formula; space group; system; method; remark; result
AlB2-type vanadium diboride; -; -; PBE; -; "mean density of states in a window of roughly ±0.4 eV centred on E_F 0.406 states/eV per atom; polarization-averaged intraband plasma energy 5.987 eV; ab-plane unscreened plasma frequency 5.684 eV; Drude plasma frequency for light polarized along c 6.550 eV; ⟨ρλ⟩ (orientational average) 7.236 10⁻¹⁶ Ω m²; basal-plane resistivity scaling figure of merit (ρ_0λ) 7.819 10⁻¹⁶ Ω m²"
hafnium zirconium niobium nitride HfZr3NbN5; Cm, #8; -; PBEsol; -; mean density of states in a window of roughly ±0.4 eV centred on E_F 0.332 states/eV per atom
ordered Ta0.2Nb0.8N; Amm2, #38; Cl substituting for N (site 5 of 5), dopant: Cl, 20%; vdW-DF-cx; -; mean density of states in a window of roughly ±0.4 eV centred on E_F 0.309 states/eV per atom
VWMo2Si8; I-4m2; -; LDA; -; mean density of states in a window of roughly ±0.4 eV centred on E_F 0.261 states/eV per atom
TiW2Se3Te3; -; sheet; PBE; doubtful; mean density of states in a window of roughly ±0.4 eV centred on E_F 0.662 states/eV per atom
Si7C; Amm2, #38; -; LDA; -; mean density of states in a window of roughly ±0.4 eV centred on E_F 0.112 states/eV per atom
manganese; Fm-3m, #225; substitutional Ni atom, 1 out of 27; PBEsol; doubtful; mean density of states in a window of roughly ±0.4 eV centred on E_F 1.432 states/eV per atom
NbSiC2; P63mc, #186; -; PBE; -; mean density of states in a window of roughly ±0.4 eV centred on E_F 0.399 states/eV per atom
manganese iron cobalt silicide MnFeCo6Si8; R3, #146; -; revPBE; -; "mean density of states in a window of roughly ±0.4 eV centred on E_F 0.597 states/eV per atom; spin polarization near E_F -27.31 %; largest on-site spin moment 0.518 μB"
Ni3Pd2PtIr2Si4; Pm, #6; -; PBE; -; "mean density of states in a window of roughly ±0.4 eV centred on E_F 0.347 states/eV per atom; mixing enthalpy with respect to Pm Pt3Pd2Ni3Si4 and Pm Ir3Pd2Ni3Si4 -9.975 meV/atom"
CuC2N2S2; P-1; B substituting for C, 25% B; PBE+D3(BJ); doubtful: the average over energy may be far from the value at the Fermi level itself, and can even change the other way; mean density of states in a window of roughly ±0.4 eV centred on E_F 0.358 states/eV per atom
L12 scandium trialuminide; -; neutral N interstitial defect, 32 atoms per supercell; PBEsol; -; mean density of states in a window of roughly ±0.4 eV centred on E_F 0.354 states/eV per atom